We ran DFT-HSE06 on As1 Ca3 I2 Mg1 P1 (space group Pm) and found that its v_L (polycrystal) is 3.988 km/s, its transverse sound velocity v_t of the polycrystalline aggregate is 2.323 km/s and its θ_D from elastic constants is 247.8 K.
When Ge1 Mg4 O8 Si1 (space group P3m1) is calculated with DFT-PBEsol, the v_L (polycrystal) is 7.488 km/s, the transverse sound velocity v_t of the polycrystalline aggregate is 4.237 km/s and the θ_D from elastic constants is 635.3 K.
When Fr4AgAu3S4 (space group C2/m) is calculated with DFT-PBEsol, the v_L (polycrystal) is 1.607 km/s, the transverse sound velocity v_t of the polycrystalline aggregate is 0.858 km/s and the θ_D from elastic constants is 87.87 K.
We ran DFT-PBEsol on Fe2 Ni1 W1 (space group I4/mmm) and found that its v_L (polycrystal) is 5.754 km/s, its transverse sound velocity v_t of the polycrystalline aggregate is 3.041 km/s and its θ_D from elastic constants is 446.7 K.
When CaLaAuIn (space group F-43m) is calculated with MACE-MPA-0 (machine-learned potential), the v_L (polycrystal) is 3.237 km/s, the transverse sound velocity v_t of the polycrystalline aggregate is 1.608 km/s and the θ_D from elastic constants is 177.3 K.
When Cs1 F4 K2 Tl1 (space group Cm) is calculated with DFT-PBEsol, the v_L (polycrystal) is 2.766 km/s, the transverse sound velocity v_t of the polycrystalline aggregate is 1.339 km/s and the θ_D from elastic constants is 160.1 K.
We ran SevenNet-l3i5 (machine-learned potential) on Na6OTe2 (space group Fm-3m) and found that its v_L (polycrystal) is 3.583 km/s, its transverse sound velocity v_t of the polycrystalline aggregate is 2.066 km/s and its θ_D from elastic constants is 232.3 K.
We ran DFT-PBEsol on Na2LiO9 (space group Imm2) and found that its v_L (polycrystal) is 4.614 km/s, its transverse sound velocity v_t of the polycrystalline aggregate is 2.437 km/s and its θ_D from elastic constants is 356.1 K.
We ran MACE-MPA-0 (machine-learned potential) on Ba2 S6 Sn1 Ti1 (space group Fm3̄m) and found that its v_L (polycrystal) is 4.926 km/s, its transverse sound velocity v_t of the polycrystalline aggregate is 2.634 km/s and its θ_D from elastic constants is 303.6 K.
We ran BEEF-vdW on Ca3 Cu1 Sr1 (space group Pm3̄m) and found that its v_L (polycrystal) is 3.902 km/s, its transverse sound velocity v_t of the polycrystalline aggregate is 2.269 km/s and its θ_D from elastic constants is 219.8 K.
We ran DFT (LDA) on Br1 Cl3 Sr2 (space group P4̄m2) and found that its v_L (polycrystal) is 4.119 km/s, its transverse sound velocity v_t of the polycrystalline aggregate is 1.991 km/s and its θ_D from elastic constants is 221.0 K.
When Al2 Bi1 O6 Sc1 (space group R3) is calculated with DFT-r2SCAN, the v_L (polycrystal) is 6.954 km/s, the transverse sound velocity v_t of the polycrystalline aggregate is 3.995 km/s and the θ_D from elastic constants is 605.1 K.
We ran DFT-PBEsol on Co6 Nb1 Sn3 Zr2 (space group Immm) and found that its v_L (polycrystal) is 5.387 km/s, its transverse sound velocity v_t of the polycrystalline aggregate is 2.711 km/s and its θ_D from elastic constants is 369.8 K.
We ran DFT-PBEsol on Cr3 Mo1 Ru2 (space group R3̄m) and found that its v_L (polycrystal) is 6.763 km/s, its transverse sound velocity v_t of the polycrystalline aggregate is 3.562 km/s and its θ_D from elastic constants is 507.6 K.
When Cu1 Rh3 Sc2 Si4 (space group C222) is calculated with DFT-PBEsol, the v_L (polycrystal) is 6.442 km/s, the transverse sound velocity v_t of the polycrystalline aggregate is 3.394 km/s and the θ_D from elastic constants is 458.2 K.
We ran PET-OMAD-S (machine-learned potential) on Ag3 Ga1 (space group Pm3̄m) and found that its v_L (polycrystal) is 3.591 km/s, its transverse sound velocity v_t of the polycrystalline aggregate is 1.487 km/s and its θ_D from elastic constants is 197.4 K.
We ran PET-OMat-S (machine-learned potential) on Au7 Ni1 (space group Fm3̄m) and found that its v_L (polycrystal) is 3.037 km/s, its transverse sound velocity v_t of the polycrystalline aggregate is 0.918 km/s and its θ_D from elastic constants is 120.9 K.
We ran PET-OMat-S (machine-learned potential) on Al1 Ca1 Ga1 La1 (space group F4̄3m) and found that its v_L (polycrystal) is 4.167 km/s, its transverse sound velocity v_t of the polycrystalline aggregate is 2.396 km/s and its θ_D from elastic constants is 266.3 K.
We ran PET-OMAD-S (machine-learned potential) on Cd3 Mg1 (space group Pm3̄m) and found that its v_L (polycrystal) is 3.026 km/s, its transverse sound velocity v_t of the polycrystalline aggregate is 1.190 km/s and its θ_D from elastic constants is 146.4 K.
We ran DFT-PBEsol on Mg4 N6 Nb1 Ta1 (space group C2) and found that its v_L (polycrystal) is 6.933 km/s, its transverse sound velocity v_t of the polycrystalline aggregate is 3.731 km/s and its θ_D from elastic constants is 538.8 K.
We ran DFT-PBEsol on La4 Po2 S3 Se1 (space group Cm) and found that its v_L (polycrystal) is 3.675 km/s, its transverse sound velocity v_t of the polycrystalline aggregate is 1.885 km/s and its θ_D from elastic constants is 201.1 K.
We ran PET-OMAD-S (machine-learned potential) on Ag1 Au1 In1 Y1 (space group F4̄3m) and found that its v_L (polycrystal) is 3.465 km/s, its transverse sound velocity v_t of the polycrystalline aggregate is 1.555 km/s and its θ_D from elastic constants is 191.4 K.
When Hf2 Nb1 Rh6 Zn3 (space group Immm) is calculated with DFT-PBEsol, the v_L (polycrystal) is 4.859 km/s, the transverse sound velocity v_t of the polycrystalline aggregate is 2.076 km/s and the θ_D from elastic constants is 285.0 K.
We ran DFT-PBEsol on As1 P3 Si2 Sr2 (space group C2) and found that its v_L (polycrystal) is 4.971 km/s, its transverse sound velocity v_t of the polycrystalline aggregate is 2.639 km/s and its θ_D from elastic constants is 309.3 K.